First-principles data

CaNi$_3$ZnAl (No. 189) was studied in r²SCAN, where its density equals 5.78 g/cm³, its energy above competing phases equals 20 meV/atom, its cohesive energy equals 3.88 eV/atom and its states at Fermi level equals 0.43 per eV per atom. Within r²SCAN, K$_7$Au$_3$O$_2$ (No. 139) is found to have a volume of 30.4 Å³/atom. Within PET-MAD, C49 ZrSi$_2$ (temperature: 1600) is found to have a difference between the largest and the smallest expansion along the cell's axes, from 300 K to 1600 K, in dynamics under a universal potential of 7.7 10⁻⁶/K. Within PBEsol, Zr5Sb3Se (P63/mcm) is found to have a bulk modulus of 122 GPa.